Simulation summary

When the (100) surface of Hf2Rh2In (P4/mbm) (3.8 Å film) is calculated with DFT (PBEsol) (remark: doubtful), the average DOS within approximately ±0.2 eV of the Fermi level is 0.926 states/eV per atom. When Au3V (No. 129) is calculated with DFT (PBEsol), the average DOS within approximately ±0.2 eV of the Fermi level is 0.723 states/eV per atom. We ran HSE06 hybrid DFT on a (10-11)-oriented surface of Ir4Ru (No. 166) (thickness t = 4.7 Å) and found that its average DOS within approximately ±0.2 eV of the Fermi level is 0.950 states/eV per atom. When a sheet of Zr4TaS10 (C2/m) (1 layer) is calculated with SCAN+rVV10, the average DOS within approximately ±0.2 eV of the Fermi level is 0.289 states/eV per atom. When a (10-10)-oriented surface of IrLa6Sn2 (No. 189) (thickness t = 7.3 Å) is calculated with DFT (PBEsol), the average DOS within approximately ±0.2 eV of the Fermi level is 1.158 states/eV per atom. When a (110)-oriented surface of Ir3MgV2 (No. 123) (thickness t = 9.9 Å) is calculated with BLYP, the average DOS within approximately ±0.2 eV of the Fermi level is 0.892 states/eV per atom. When a (11-20)-oriented surface of BaCu2In (No. 166) (thickness t = 6.7 Å) is calculated with rev-vdW-DF2, the average DOS within approximately ±0.2 eV of the Fermi level is 0.791 states/eV per atom. When a (100)-oriented surface of AuNi2Zn (No. 59) (thickness t = 8.5 Å) is calculated with DFT (PBEsol) (remark: doubtful: the cells may differ in a second way, such as a distortion that only some of them made, so their differences needn't come from the stated change), the average DOS within approximately ±0.2 eV of the Fermi level is 1.062 states/eV per atom. When a (001)-oriented surface of SiTaV (No. 62) (thickness t = 7.8 Å) is calculated with HSE12s, the average DOS within approximately ±0.2 eV of the Fermi level is 0.496 states/eV per atom. When AuSr2 (No. 58) is calculated with BLYP, the average DOS within approximately ±0.2 eV of the Fermi level is 0.598 states/eV per atom. We ran HSE03 on a (010)-oriented surface of GeNbPt (No. 11) (thickness t = 5.8 Å) and found that its average DOS within approximately ±0.2 eV of the Fermi level is 0.663 states/eV per atom. We ran HISS on a film, in (100) orientation, of AgF5K (around 13 Å in thickness, indices relative to the ordered structure's axes, outermost F exchanged for Br) and found that its average DOS within approximately ±0.2 eV of the Fermi level is 0.129 states/eV per atom. When a film, in (110) orientation, of AsSn3Te2 (around 12 Å in thickness, indices relative to the ordered structure's axes, outermost Sn exchanged for Pb) is calculated with HSE06 hybrid DFT (remark: doubtful), the average DOS within approximately ±0.2 eV of the Fermi level is 0.345 states/eV per atom. We ran HSE06 hybrid DFT on the (10-10) surface of Fe5Sn (P-3m1) (3.5 Å film) and found that its average DOS within approximately ±0.2 eV of the Fermi level is 0.281 states/eV per atom and its largest single-site spin moment (m_max) is 3.176 μB. When a 2D sheet of MoSe2Te2V (No. 6) (2L) is calculated with HSE06 hybrid DFT, the average DOS within approximately ±0.2 eV of the Fermi level is 0.118 states/eV per atom, the spin polarization near EF is -64.45 % and the largest single-site spin moment (m_max) is 1.557 μB. We ran MS0 on a (010)-oriented surface of Ga5Rh6Sc (No. 65) (thickness t = 19.2 Å) and found that its average DOS within approximately ±0.2 eV of the Fermi level is 0.306 states/eV per atom.